{"compound": "Sn4Hf3GeN8", "space_group": "Pm", "system": "+1% biaxial strain in the (100) plane", "method": "DFT (LDA)", "lattice constant a [Å]": 5.293, "lattice constant b [Å]": 5.897, "lattice constant c [Å]": 8.023, "density [g/cm³]": 7.924, "mean distance to the nearest neighbour [Å]": 2.017, "shortest distance from Sn to its first shell of neighbours [Å]": 2.171}
{"compound": "W2TiVO8 (tungsten titanium vanadium oxide)", "space_group": "Pmmm", "system": "+3% biaxial strain in the (001) plane", "method": "DFT-PBE", "remark": "doubtful", "volume [Å³/atom]": 11.4}
{"compound": "PbSc2TiO6 (lead scandium titanium oxide)", "space_group": "R32", "method": "DFT-HSE06", "calculated band gap [eV]": 2.55}
{"compound": "Sn2Ge5Se7", "space_group": "C2/m", "system": "-1% uniaxial strain along [001]", "method": "DFT-PBEsol", "longest distance from Ge to its first shell of neighbours [Å]": 2.920, "mean transverse strain [%]": 0.307}
{"compound": "BVO4", "space_group": "I-4", "system": "+1.6% uniaxial strain along [110]", "method": "DFT-PBEsol", "static permittivity": 7.3}
{"compound": "intermetallic Ni4AgCuSn2", "space_group": "R-3m", "method": "DFT (LDA)", "remark": "doubtful: it includes the strain energy of another functional's geometry", "energy of formation [eV/atom]": -0.09}
{"compound": "Li2TaNbO6", "space_group": "R3", "system": "+0.75% biaxial strain in the (11-20) plane", "method": "DFT-PBEsol", "lattice constant a [Å]": 5.161, "lattice constant c [Å]": 13.90, "density [g/cm³]": 6.000, "mean distance to the nearest neighbour [Å]": 1.931, "shortest distance from Nb to its first shell of neighbours [Å]": 1.893, "longest distance from Nb to its first shell of neighbours [Å]": 2.110}
{"compound": "rock-salt YS", "space_group": "Fm-3m", "method": "DFT (LDA)", "remark": "without LO-TO splitting", "top optical phonon [cm-1]": 310}